Computed values

gaseous BBr2SiBrF2
functional: ωB97X-D3(BJ)
magnitude of the dipole moment: 1.41 D

gaseous RuH(cymene)Br, cymene: p-cymene
functional: ωB97X-D3(BJ)
magnitude of the dipole moment: 6.65 D